DFT results

[hybrid DFT (HSE06)] beta-Ga2O3 (space group C2/m), S on O's site next to a vacancy of Ga, on the Ga site with 4 O neighbours at a mean 1.84 Å and the O site with 3 Ga neighbours at a mean 1.87 Å, net spin 0 μB at charge +3 and 1 μB at charge +2 (remark: it has rearranged away from the named sites; the same atoms are lower as another defect; one charge is never the lowest (negative U); one vibration describes it poorly; from an extrapolated curve; such values missed their lab check): Huang Rhys factor (charge +2, from the geometry of charge +3) = 69
[ωB97X-D3(BJ)] gaseous Pt(MeCp)HMe2⁺, doublet, rearranged, cation of: hydridodimethyl(methylcyclopentadienyl)platinum: Hirshfeld charge on the Pt atom = 0.49 e, Hirshfeld spin population on the Pt atom = 0.41
[DFT (r2SCAN)] amorphous In-Ga-Zn oxide (In:Ga:Zn = 1:1:2), O atom (bonded to 1 In, 1 Ga and 1 Zn; to 2 In, 1 Ga and 1 Zn without the defect; 2.63 Å from the defect) at an O vacancy with one H 3.1 Å away (charge -1; as H on metal; the missing O was bonded to 1 In, 1 Ga and 2 Zn; the metals nearest to the vacant site are In at 1.7 Å, In at 2.1 Å, Zn at 2.2 Å, Ga at 2.7 Å and Zn at 3.2 Å) (remark: such values missed their lab check; a learned potential made the glass; metals trap two of the electrons, and in HSE06 such forms are almost never as stable as charge +1; includes a lasting rearrangement of the glass; the sign means little, as η is near 1): quadrupole coupling C_Q of ¹⁷O = 3.44 MHz, field-gradient asymmetry η = 0.91
[hybrid DFT (HSE06)] ordered Sc0.125Al0.875N (space group Cm), rhenium at the aluminum position, chemically ordered alloy, 2a site, 4 N neighbors, mean bond length 1.91 Å: distance from the Re atom to its nearest neighbour, N (charge +1) = 1.94 Å, displacement of the Re atom from the lattice site (charge +1) = 0.37 Å, distance from the Re atom to its nearest neighbour, N (charge 0) = 1.95 Å, displacement of the Re atom from the lattice site (charge 0) = 0.39 Å, distance from the Re atom to its nearest neighbour, N (charge -1) = 1.93 Å, displacement of the Re atom from the lattice site (charge -1) = 0.43 Å
[RPBE//rev-vdW-DF2] the reaction SiH3Br* → SiH3* + Br* on Mo(110) (remark: the path may rise further; it probably has a faster way to split; only an estimate, as no saddle converged): activation barrier from the adsorbed reactant = 0.17 eV, energy of the transition state relative to the gas-phase reactant = -1.67 eV
[DFT (r2SCAN)] amorphous phase of In-Ga-Zn-O with 1:3:2 cation stoichiometry, Zn atom (bonded to 4 O; 2.81 Å from the defect) at an O vacancy with one H 2.6 Å away (charge -1; as H on metal; the missing O was bonded to 1 Ga and 3 Zn; the metals nearest to the vacant site are Ga at 1.5 Å, Zn at 1.7 Å, Zn at 1.8 Å, Zn at 3.0 Å and Ga at 3.3 Å) (remark: not checked against measurements; a learned potential made the glass; metals trap two of the electrons, and in HSE06 such forms are almost never as stable as charge +1; without the cell's charged background, about 0.2 eV higher per unit of positive charge; with the core hole its sign may differ): initial-state Zn 1s binding-energy shift (relative to its element's mean in the defect-free film) = 0.03 eV, initial-state Zn 1s binding-energy shift (relative to the same atom without the defect) = 0.06 eV
[harmonic transition-state theory on RPBE//rev-vdW-DF2] reaction Ru(chd)(CO)3* → Ru(CO)3* + chd* on Al-terminated RuAl(100) precovered with 4.3 C2H5 per nm², 1.61 nm² cell, chd: 1,3-cyclohexadiene (remark: may be too fast, as any rise to the separated fragments isn't counted; the reactant is unbound in this method, so this means little): log10 of the forward rate constant in s⁻¹ (200 °C) = -9.8, log10 of the forward rate constant in s⁻¹ (300 °C) = -6.0, log10 of the forward rate constant in s⁻¹ (400 °C) = -3.2
[PBEsol on HSE06 geometries] gallium arsenide, defect pair of boron at the gallium position and a vacancy on the gallium sublattice, charge 0, spin 3/2, about Cs symmetry, nucleus: As with 1 B at 2.13 Å and 2 Ga at 2.49 to 2.50 Å, with the most spin (remark: the ground state is unsure; not a gapped ground state in this method): quadrupole coupling eQVzz/h of ⁷⁵As = 27.6 MHz, net spin on the atom (in its Voronoi cell) = 0.412 electrons
[HSE06 (partly with r²SCAN force constants) + T-matrix and Boltzmann transport] silicon, bromine at a substitutional site, charge state +2, 1 unpaired electron, free-carrier scattering neglected, defect concentration 1 × 10²⁰ cm⁻³, T = 300 K, RTA (remark: the same calculation in r2SCAN missed its lab check on dopants that give free carriers; leaves out scattering by the defect's spin or reorientation; from a small supercell, whose images affect the defect strongly; rough, as an atom is too loosely held to be harmonic): phonon frequency (below which 50% of the heat is carried) = 1.3 THz, phonon mean free path (below which 50% of the heat is carried) = 440 nm
[rev-vdW-DF2//r²SCAN+rVV10] initially bare α-Al2O3(1-102), after replacing 1.6 O per nm² by S, reaction O(surface) + H2S(g) → S(surface) + H2O(g), cell area 1.22 nm² (remark: not checked against measurements): mean reaction energy (from zero up to this coverage) = 0.62 eV, mean reaction energy (from 0.8 per nm² up to this coverage) = 0.63 eV
[RPBE//rev-vdW-DF2] N(CH3)2 adsorbed on the mixed aluminum/rhodium-terminated (110) face of RhAl already covered with 4.0 chlorine atoms per square nanometer, A = 1.01 nm² (remark: the same calculation in rev-vdW-DF2 missed its lab check on clean surfaces; the layer rearranges into a higher form than its reference, and a lower one may exist): formation energy (against CH4(g), NH3(g) and H2(g)) = 2.70 eV, change in adsorption energy from the clean surface (positive if weaker) = 0.14 eV
[harmonic transition-state theory on RPBE//rev-vdW-DF2] reaction Ir(EtCp)(cod)* → Ir(cyclo[C(CHCH3)CHCHCHCH])(cod)* + H* on Ir(211) precovered with 7.7 O per nm², 1.82 nm² cell, cod: 1,5-cyclooctadiene (remark: any barrier to entering the layer is left out; may be too fast, as any rise to the separated fragments isn't counted): log10 of the reaction probability per collision from the gas (300 °C, if the layer doesn't block it) = -13.1
[DFT (r2SCAN)] amorphous In-Ga oxide (In:Ga = 1:5), O atom (bonded to 2 In and 2 Ga; 3.20 Å from the defect) at interstitial H (charge +1; as a hydroxyl; nearest metals Ga at 2.5 Å, Ga at 2.6 Å, In at 2.8 Å, Ga at 2.8 Å and Ga at 2.8 Å) (remark: not checked against measurements; a learned potential made the glass; includes a lasting rearrangement of the glass; without the cell's charged background, about 0.2 eV higher per unit of positive charge; with the core hole its sign may differ): initial-state O 1s binding-energy shift (relative to its element's mean in the defect-free film) = 0.25 eV, initial-state O 1s binding-energy shift (relative to the same atom without the defect) = -0.39 eV
[HISS + one-dimensional multiphonon theory with HSE06 coupling] zircon (ZrSiO4), vacancy on the silicon sublattice, spin magnetic moments of 1 and 0 μB in charge states -3 and -4, respectively (remark: one charge is never the lowest (negative U); from an extrapolated curve; other routes probably dominate; such values missed their lab check badly, and real capture can be far faster): direct multiphonon capture cross-section at 300 K (hole capture at charge -4) = 4.5e-20 cm²
[r²SCAN ΔSCF] a-GaZnO (Ga:Zn = 1:2), metal with a share of the trapped electrons at an O vacancy (charge 0) (remark: not checked against measurements; a learned potential made the glass; some sites include a lasting rearrangement of the glass): core-level Ga 2p binding-energy shift (relative to its element's mean in the defect-free film, mean over 27 sites where that is Ga) = -0.36 eV, core-level Ga 2p binding-energy shift (relative to its element's mean in the defect-free film, lowest of 27 sites where that is Ga) = -1.09 eV, core-level Ga 2p binding-energy shift (relative to its element's mean in the defect-free film, highest of 27 sites where that is Ga) = 0.07 eV, scatter (1σ) of the core-level Ga 2p binding-energy shift (over 27 sites where that is Ga) = 0.28 eV, core-level Ga 2p binding-energy shift (relative to its element's mean in the defect-free film, mean over the 24 sites where it's bonded to 3 O) = -0.40 eV, core-level Ga 2p binding-energy shift (relative to its element's mean in the defect-free film, mean over the 3 sites where it's bonded to 4 O) = -0.05 eV
[DFT (PBEsol)] W adatom on pseudomorphic 2 ML Ir/Rh(111) (remark: not checked against measurements; the added element's arrangement is assumed): hopping diffusion barrier in the easiest direction = 0.644 eV
[DFT (LDA)] wurtzite GaN with Ca on 25% of the cation sites and Nb on 12.5% of the cation sites, stress-free, one quasi-random Ga30Ca12Nb6N48 cell (remark: not checked against measurements): lattice constant a = 3.327 Å, lattice constant c = 5.332 Å
[r²SCAN+rVV10] rock salt AlN with C on 4.17% of the anion sites and O on 4.17% of the anion sites, stress-free, Al48C2N44O2 cell: mean Bader charge of Al = 2.54 e, mean Bader charge of N = -2.55 e, mean Bader charge of O = -1.81 e, mean Bader charge of C = -3.20 e
[HSE06 on r²SCAN geometries] amorphous In-Ga-Zn oxide (In:Ga:Zn = 2:1:2), O atom (bonded to 2 In and 2 Zn; 3.37 Å from the defect) at an O vacancy holding one H (charge -1; as H on metal; the missing O was bonded to 3 In and 1 Zn; nearest metals In at 1.8 Å, In at 2.2 Å, Zn at 2.2 Å, In at 2.3 Å and Zn at 3.7 Å) (remark: such values missed their lab check; a learned potential made the glass; it may ionize in a larger cell; metals trap two of the electrons, and in HSE06 such forms are almost never as stable as charge +1): quadrupole coupling C_Q of ¹⁷O = -1.96 MHz
[LAK on r²SCAN geometries] amorphous phase of In-Ga-Zn-O with 2:3:1 cation stoichiometry, O atom (bonded to 1 In and 2 Ga; 2.77 Å from the defect) at an O vacancy with one H 2.9 Å away (charge -1; as H on metal; the missing O was bonded to 1 In and 2 Ga; the metals nearest to the vacant site are Ga at 1.4 Å, Ga at 1.6 Å, In at 2.2 Å, Ga at 2.8 Å and Ga at 3.5 Å) (remark: such values missed their lab check; a learned potential made the glass; metals trap two of the electrons, and in HSE06 such forms are almost never as stable as charge +1): quadrupole coupling C_Q of ¹⁷O = 4.53 MHz
[r²SCAN+rVV10] bare Al(111): work function = 4.13 eV
[ωB97X-D3(BJ)] W(OH)3Br2 + H2O → W(OH)4Br + HBr protolysis transition state in the gas phase, doublet path, step 2 of 2: magnitude of the imaginary frequency = 302 cm-1, total Hirshfeld charge on the first reactant's atoms = -0.01 e, net spin population on the first reactant's atoms = 0.97
[DFT (r2SCAN)] ruthenium (space group P63/mmc), (0001) cleavage with Os replacing Ru atoms at the fracture plane, Os at the cleaved surface after relaxation, Os areal density 3.95 nm⁻², i.e. 1 per 4 in-plane primitive cells, uncharged cell, interlayer spacing 2.13 Å at the cut: work function (of the face with Os) = 5.10 eV
[ωB97M-V//ωB97X-D3(BJ)] intermediate in the gas-phase ligand-exchange reaction RhCl(CO)2 + BBr3 → RhBr(CO)2 + BBr2Cl, 2S+1 = 1, both reactant-side and product-side bonds present (remark: not checked against measurements): enthalpy at 298 K relative to the separated reactants = -124.1 kJ/mol